Crystal, Space group, System, Theory, Remark, "Reorganisation energy λ for q = 0, starting at the q = -1 equilibrium geometry [eV]", Dimensionless Huang–Rhys coupling constant S for the defect relaxing in charge state 0 from its charge -1 geometry, "1D effective phonon energy ħΩ, charge 0, 0/-1 CCD [meV]", "Reorganisation energy λ for q = -1, starting at the q = 0 equilibrium geometry [eV]", Dimensionless Huang–Rhys coupling constant S for the defect relaxing in charge state -1 from its charge 0 geometry, "1D effective phonon energy ħΩ, charge -1, 0/-1 CCD [meV]"
ZrSiO4, I41/amd, "La on Zr's site, net spin 1 μB at charge 0 and 0 μB at charge -1", DD-r²SCAN, such values missed their lab check, 0.89, 21, 33, 1.75, 43, 37